First-principles data

[DFT-HSE06] Tl₂UO₂Cl₄ (C2/m, monoclinic): theoretical band gap = 3.5 eV
[DFT-r2SCAN] AgAuSn (R-3m): electrons per atom (filled shells, Ag 4d) = 9.8, band centre from the Fermi level (filled shells, Ag 4d) = -4.80 eV, electrons per atom (filled shells, Au 5d) = 9.7, band centre from the Fermi level (filled shells, Au 5d) = -5.02 eV, electrons per atom (filled shells, Sn 5s) = 1.7, band centre from the Fermi level (filled shells, Sn 5s) = -7.05 eV